r2SCAN meta-GGA predicts that TaRh₆Ga₅ (space group Cmmm) (remark: the magnetic order is undecided) has a largest atomic moment of 0.11 μB, a magnetisation of 0.05 T, a size of the spin polarisation at Fermi level of 3 % and a lead of parallel spins over the best other order of 1 meV per magnetic atom.
r2SCAN meta-GGA predicts that CoPt3Cu2 (space group P4/mmm) has a largest atomic moment of 2.26 μB, a magnetisation of 0.41 T, a size of the spin polarisation at Fermi level of 40 % and a lead of parallel spins over the best other order of 4 meV per magnetic atom.